{"formula": "monoclinic ZrS2", "sg": "P2_1/c", "case": "(0 0 1)-oriented surface, 6.2 Å film", "xc": "PBEsol", "theoretical minimum direct energy gap [eV]": 1.210}
{"formula": "orthorhombic BiPO4", "sg": "Cmcm", "case": "(0 0 1)-oriented surface, 10.8 Å film", "xc": "LDA", "VBM depth below vacuum [eV]": 7.5}